NiAl [Pm-3m], La migration by the vacancy mechanism, on Ni's site, paired with a vacancy of Ni | DFT-r2SCAN (remark: in the lowest pair an atom of Al has filled the Ni vacancy and left its own site empty) | QTAIM charge of La in the ground-state configuration 0.87 e | local magnetic moment on La in the most stable configuration 0 μB | relaxation volume in the lowest-energy state 21.7 Å^3 | shortest La-Ni distance in the lowest-energy state 2.58 Å | shortest La-Al distance in the lowest-energy state 2.78 Å